Simulation summary

According to r2SCAN meta-GGA, KAlZr2O6 in Amm2 (started as Cm) has a ρ of 3.181 g/cm3, an average nearest-neighbor distance of 1.962 Å, a unit-cell edge length a of 7.306 Å, a b of 5.697 Å, a lattice constant c of 8.641 Å and a shortest distance between aluminum and a neighbouring atom of 1.807 Å.
Measurements on MgO (periclase, cubic, Fm-3m) find a density of 3.6 g/cm³. According to DFT (PBEsol), wurtzite MgO in P63mc has a ρ of 2.814 g/cm3, an average nearest-neighbor distance of 1.978 Å, a unit-cell edge length a of 3.308 Å, a lattice constant c of 5.020 Å and an average distance from the Mg site to its 4 nearest neighbors of 1.982 Å.
According to r2SCAN meta-GGA, Cu2InGaO4 in P2/m has a ρ of 6.325 g/cm3, an average nearest-neighbor distance of 1.900 Å, a unit-cell edge length a of 5.469 Å, a b of 3.136 Å, a lattice constant c of 6.043 Å and a ∠(a, c) of the conventional cell of 107.9 degrees.
At the DFT (PBE) level, In2CO in P3m1 shows a ρ of 6.270 g/cm3, an average nearest-neighbor distance of 2.211 Å, a unit-cell edge length a of 3.701 Å, a lattice constant c of 5.751 Å and an average distance from the In site to its 4 nearest neighbors of 2.235 Å.
At the DFT (PBEsol) level, CdZn3Se4 in Amm2 shows a ρ of 5.162 g/cm3, an average nearest-neighbor distance of 2.458 Å, a unit-cell edge length a of 4.073 Å, a b of 9.794 Å, a lattice constant c of 10.07 Å and an average distance from the Se site to its 4 nearest neighbors of 2.500 Å.
According to DFT (PBEsol), MgHg2STe2 in P3m1 has a ρ of 6.408 g/cm3, an average nearest-neighbor distance of 2.640 Å, a unit-cell edge length a of 4.452 Å, a lattice constant c of 10.76 Å and an average distance from the Mg site to its 4 nearest neighbors of 2.675 Å.
At the r2SCAN+D3(BJ) level, Au2ZnSiH8 in P3m1 shows a ρ of 5.084 g/cm3, an average nearest-neighbor distance of 1.622 Å, a unit-cell edge length a of 4.270 Å, a lattice constant c of 10.25 Å and a mean first-shell distance at the Au site of 2.083 Å.
According to r2SCAN meta-GGA, WHfSi2 in Pmc21 has a ρ of 11.27 g/cm3, an average nearest-neighbor distance of 2.524 Å, a unit-cell edge length a of 3.986 Å, a b of 4.942 Å, a lattice constant c of 6.261 Å and an average distance from the Hf site to its 7 nearest neighbors of 2.658 Å.